Simulation summary

formula; system; theory; remark; 2D elastic stiffness constant C11 of the monolayer [N/m]; 2D elastic stiffness constant C12 of the monolayer [N/m]
parallel bilayer of MoSi2N4 sliding from AbBcBbA BcCaCcB to AbBcBbA CaAbAaC stacking; vertical pressure P_z = 4 GPa, site labels in bottom-up order, uppercase anions; LDA; not checked against measurements; 560.1; 168.8